Computed values

crystal; case; theory; remark; result
transition state of the gas-phase protolysis Pt(acac)2 + H2O2 → Pt(acac)(OOH) + Hacac; "singlet path; Hacac: acetylacetone (enol), acac: acetylacetonate"; ωB97X-D3(BJ); -; "imaginary-mode wavenumber (magnitude) 223 cm-1; overall charge on the first reactant's atoms by Hirshfeld (stockholder) partitioning 0.00 e"
TS3 (Ga(OH)2(H2O)-SbH2 + H3PO4, Ga–Sb cleavage path, GaSb cluster model, aq.); "3 further explicit waters, etchant at 1 mol/L, a path on which the metal first binds the new group; at this point: Ga-Sb breaks"; B3LYP-D4/C-PCM; the vibrations don't confirm a saddle; abs(ν_imag) 14 cm-1
TS of the protolysis WCl5(g) + HBr(g) → WBrCl4(g) + HCl(g); reaction path with spin multiplicity 2; ωB97X-D3(BJ); -; "imaginary-mode wavenumber (magnitude) 568 cm-1; overall charge on the first reactant's atoms by Hirshfeld (stockholder) partitioning -0.04 e; net spin population on the first reactant fragment 0.98"
transition state of the gas-phase ligand exchange NbH3Cp2 + Al(CH3)3 → NbH3(CH3)Cp + Al(CH3)2Cp; step 1 of 2 along the singlet reaction coordinate; ωB97X-D3(BJ); -; "imaginary-mode wavenumber (magnitude) 115 cm-1; overall charge on the first reactant's atoms by Hirshfeld (stockholder) partitioning 0.21 e"
transition state of the gas-phase ligand exchange Mo(N(CH3)2)4 + AlH3 → MoH(N(CH3)2)3 + AlH2(N(CH3)2); step 1 of 2 along the singlet reaction coordinate; ωB97X-D3(BJ); -; "imaginary-mode wavenumber (magnitude) 102 cm-1; overall charge on the first reactant's atoms by Hirshfeld (stockholder) partitioning 0.10 e"
transition state of the gas-phase ligand metathesis of HfI4 with In(CH3)3 yielding Hf(CH3)I3 and In(CH3)2I; step 1 of 2 along the singlet reaction coordinate; ωB97X-D3(BJ); -; "imaginary-mode wavenumber (magnitude) 23 cm-1; overall charge on the first reactant's atoms by Hirshfeld (stockholder) partitioning 0.21 e"
transition state of the gas-phase oxidative addition Ir(Me-amd)(CO) + H2 → IrH2(Me-amd)(CO); "singlet path, step 2 of 2; Me-amd: N,N'-dimethylacetamidinate"; ωB97X-D3(BJ); -; "imaginary-mode wavenumber (magnitude) 698 cm-1; overall charge on the first reactant's atoms by Hirshfeld (stockholder) partitioning -0.10 e"
saddle point for breaking the Zr-O bond of the ZrF3-OZr(OH)3 cluster (ZrO2 model) by the OH⁻ anion in water; "3 further explicit waters, etchant at 1 mol/L, hydrolysis; at this point: Zr-O breaks"; B3LYP-D4/C-PCM; -; abs(ν_imag) 70 cm-1
transition state of the gas-phase ligand exchange Pt(acac)2 + SiH(CH3)3 → PtH(acac) + Si(CH3)3(OC(CH3)(CHC(CH3)(O))); "singlet path, step 1 of 2; acac: acetylacetonate"; ωB97X-D3(BJ); -; "imaginary-mode wavenumber (magnitude) 132 cm-1; Pt···Si separation in the additional bonding contact between the reactants 3.22 Å; MBO(Pt–Si) for the additional bond between reactants 1 and 2 0.14; overall charge on the first reactant's atoms by Hirshfeld (stockholder) partitioning -0.04 e"
transition state of the gas-phase abstraction Cu(dmap)2 + H → Cu(CH3N(CH3)CH2C(CH3)O)(dmap) + H2; "singlet path; dmap: 1-dimethylamino-2-propoxide"; ωB97X-D3(BJ); spin-contaminated; "imaginary-mode wavenumber (magnitude) 426 cm-1; overall charge on the first reactant's atoms by Hirshfeld (stockholder) partitioning 0.03 e; absolute value of the total spin population summed over the first reactant's atoms 0.72"
Ti(CH3)Cl3 + SiH2Cl2 → Ti(SiHCl2)(CH3)Cl2 + HCl silylation transition state in the gas phase; on the singlet surface; ωB97X-D3(BJ); -; "imaginary-mode wavenumber (magnitude) 426 cm-1; Ti···H separation in the additional bonding contact between the reactants 2.00 Å; MBO(Ti–H) for the additional bond between reactants 1 and 2 0.16; C···Si separation in the additional bonding contact between the reactants 2.57 Å; MBO(C–Si) for the additional bond between reactants 1 and 2 0.18; overall charge on the first reactant's atoms by Hirshfeld (stockholder) partitioning -0.01 e"
transition state for the gas-phase abstraction reaction Ta(CH3O)5 + O → Ta(CH3O)4(HCHO) + OH; on the triplet potential energy surface; ωB97X-D3(BJ); -; "imaginary-mode wavenumber (magnitude) 1039 cm-1; Ta···O separation in the additional bonding contact between the reactants 2.11 Å; MBO(Ta–O) for the additional bond between reactants 1 and 2 0.65; interatomic distance of the additional O···O contact between the reactants 2.15 Å; Mayer bond order of the additional O–O bond between the two reactants 0.35; overall charge on the first reactant's atoms by Hirshfeld (stockholder) partitioning 0.17 e"